ZnCu2I2Cl2 [Cmm2] was studied in HSE06 hybrid DFT, where its electron effective mass m* equals 0.29 m_0.
Au2BeBr4 [I-42m] was studied in PBEsol+D3(BJ), where its electron effective mass m* equals 0.22 m_0.
ordered Cs1.5Rb0.5AuSb [Pm] was studied in PBEsol+D3(BJ) (remark: doubtful: it relaxed to a cell whose proportions differ from the given one's by over 8%), where its electron effective mass m* equals 0.32 m_0.
Within HISS, In2CdBa2O6 [C2/m] is found to have an electron effective mass m* of 0.41 m_0.
Within r2SCAN meta-GGA, Pb3ZnTe4 [R3m] is found to have an electron effective mass m* of 0.44 m_0.
Mg2SiTe4 [I-42m] was studied in DFT-LDA, where its electron effective mass m* equals 0.65 m_0.
Within DFT (PBEsol), ordered MgPb2S2.5Se0.5 [Pmm2] is found to have an electron effective mass m* of 0.23 m_0.
AgYSr2Te4 [P2/m] was studied in r2SCAN meta-GGA, where its electron effective mass m* equals 0.40 m_0.
MgCaNa2As2 [P-4m2] was studied in r2SCAN meta-GGA, where its electron effective mass m* equals 0.17 m_0.
Within HSEsol+SOC, ordered Sn0.5SiGe1.5N4 [Pm] is found to have an electron effective mass m* of 0.33 m_0.
Within DFT (PBEsol), ordered PtSn0.25Si0.75S [P1] is found to have an electron effective mass m* of 0.27 m_0.
Mg2Zn3S2Se3 [R3m] was studied in HSE06 hybrid DFT, where its electron effective mass m* equals 0.18 m_0.
BaTaBiO6 [P312] was studied in r2SCAN meta-GGA, where its electron effective mass m* equals 0.51 m_0.
Sr3Zn2O5 [Immm] was studied in HISS (remark: doubtful), where its electron effective mass m* equals 0.63 m_0.
BiAsSeTe2 [R-3m] was studied in r2SCAN+rVV10, where its electron effective mass m* equals 0.10 m_0.
NbAg2LiSe2S2 [P2] was studied in DFT (PBEsol) (remark: doubtful), where its electron effective mass m* equals 1.13 m_0.